First-principles data

| Compound | Space group | System | Functional | Remark | Result |
|---|---|---|---|---|---|
| gas-phase reaction Hf(NEtMe)4 + HF → HfF(NEtMe)3 + HNEtMe | - | - | transition-state theory on r2SCAN-D4//PBE0-D3(BJ) | not checked against measurements; the reactants first form a complex; a lower saddle may have been missed; the barrier from the reactants' complex may be much higher; at the collision or kT/h limit | log10(k′/s⁻¹), with k′ the pseudo-first-order rate constant at 100 Pa co-reactant and 200 °C 6.9; log10(k′/s⁻¹), with k′ the pseudo-first-order rate constant at 100 Pa co-reactant and 300 °C 6.9 |
| α-quartz silica | - | As_{Si}-F_{O}, charge 0, C1 symmetry, local vibrational mode: the only one, mainly a stretch of Si-F, in a phonon gap | DFT-r2SCAN | its lab check passed, but had no case like this | harmonic vibrational frequency 946 cm-1 |
| gaseous BCl2(acac) | - | name: (acetylacetonato)dichloroborane | ωB97M-V//ωB97X-D3(BJ) | - | C 2p contribution to the orbital from which the electron is removed in vertical ionisation 55 %; O 2p contribution to the orbital from which the electron is removed in vertical ionisation 32 %; Cl 3p contribution to the orbital from which the electron is removed in vertical ionisation 9 %; RMS radius of the vertically ionized orbital 1.9 angstrom |
| indium gallium oxide (amorphous, 3 In per 1 Ga) | - | O atom (bonded to 4 In at 2.11 to 2.45 Å), defect-free, quenched sample 2 | HSE06 on r2SCAN geometries | such values missed their lab check; a learned potential made the glass | ¹⁷O quadrupole coupling C_Q (eQV_zz/h) 2.71 MHz |
| non-crystalline Si3N4 with 4.3 surface NH2 and 4.3 surface NH per square nanometer | - | reaction Mo(MeCp)(CO)2(NO) → Mo(MeCp)(CO)(NO)* + CO (Mo(MeCp)(CO)2(NO) = dicarbonyl(methylcyclopentadienyl)(nitrosyl)molybdenum) at a full inhibitor layer of acetylacetone (enol) (bound by Hacac + NH2* → C5H7O2* + NH3; 3.4 per nm²), less one molecule per cell,, 1.16 nm² cell | optB88-vdW//r2SCAN+rVV10 | not checked against measurements; its edge-sharing tetrahedra may be unusually reactive; one patch of a glass that a learned potential made; the slab has a lower form | reaction energy to the adsorbed products, relative to the separated reactants 0.86 eV; ΔE, separated reactants → separated products 1.15 eV |
| the gas-phase ion-pair formation e⁻ + SiCl2(OEt) → SiCl2⁻ + OEt⁺ (rearranged) + e⁻ | - | - | r2SCAN-D4//ωB97X-D3(BJ) | not checked against measurements | reaction threshold energy from thermochemistry at 0 K 8.20 eV |
| amorphous In-Zn oxide (In:Zn = 1:5) | - | In atom (bonded to 6 O at 2.06 to 2.27 Å), defect-free, quenched sample 1 | DFT-r2SCAN | such values missed their lab check, which had only other elements; a learned potential made the glass | ¹¹⁵In quadrupole coupling C_Q (eQV_zz/h) -188 MHz; EFG tensor asymmetry 0.04 |
| InGaZnO4 (IGZO) | P2/m | Al_{Ga}, with its cations ordered, in its lowest form at each charge | DFT-r2SCAN | not checked against measurements | Ω_rel at q = 0 -3.4 Å3; rate of change of formation energy with (001) in-plane biaxial tensile strain at charge 0 24 meV/%; slope of defect formation energy vs. axial tensile strain, uniaxial stress in the [100] direction, q = 0 7 meV/% |
| elementary step BH2OC(CH3)(CHC(CH3)(O))(ads) → acac(ads) + BH2(ads) on the Mo(110) surface | - | acac: acetylacetonate | harmonic transition-state theory on rev-vdW-DF2 | this method missed its lab check on barriers | log10 of the rate constant of the forward reaction in s⁻¹ at 200 °C 8.4; log10 of the rate constant of the forward reaction in s⁻¹ at 300 °C 9.4; log10 of the rate constant of the forward reaction in s⁻¹ at 400 °C 10.1; log10 of the reverse rate constant in s⁻¹ at 300 °C, per site at unit coverages 4.4; reactive sticking coefficient at 300 °C (log10) 0.0 |
| a-SiN:H with 20 at.% H (Si44N62H26 model) | - | reaction Si-H + HBr → Si-Br + H2 of one molecule with one Si-H bond, at one 1.48 Å bond picked for a low transition state, with the attacked Si bonded to H at 1.48, N at 1.72, N at 1.73 and N at 1.75 Å, and the leaving H to 1 Si | PBE0-D3(BJ) on r2SCAN+rVV10 geometries | barely checked against measurements; the glass is a bond-switching model; probably about 0.2 eV too low, to judge by coupled cluster on molecules | transition-state energy relative to the gas-phase molecule and pristine glass 0.76 eV; barrier height from the molecule's lowest-energy configuration adjacent to the bond 1.54 eV |
| nickeline (nickel arsenide) | P63/mmc | - | DFT-r2SCAN | not checked against measurements; the lattice has imaginary phonons at 295 K in one or more functionals | percentage Ni s character of the projected density of states at the Fermi level 1 %; Ni p contribution to the projected density of states at the Fermi level 2 %; PDOS_Ni-d(E_F)/ΣPDOS(E_F) 51 %; percentage As s character of the projected density of states at the Fermi level 8 %; As p contribution to the projected density of states at the Fermi level 36 % |
| S replacing Al at the coincidence heterointerface of RuAl(110) and the N-terminated (111) face of TiN | - | substituting for Al 1.0 Å from the interface plane, one solute atom per 1.64 nm², matched at 13:21 surface cells, rotated by 11.3°, TiN strained by 1.7% and -1.2% | DFT-r2SCAN | not checked against measurements; an idealized interface, with no sites tried inside the TiN | ΔE_seg from a substitutional site in bulk RuAl (negative = attractive) -0.17 eV |